cubic Al3InP4(110) surface (P-43m), outermost layer InAlP2, subsurface P, from the bulk band edges by r2SCAN → EA 3.71 eV
Rb4Mg3H10 (Cmce), (110) surface, ending in H over Mg, from the bulk band edges by r2SCAN → IP 4.55 eV